Calculated properties

W5Mo in No. 65 was studied in r²SCAN, where its shear modulus equals 156 GPa, its Young's modulus equals 401 GPa, its Poisson ratio equals 0.29, its density equals 17.7 g/cm³, its hydrostatic bulk modulus equals 312 GPa and its universal anisotropy index equals 0.05.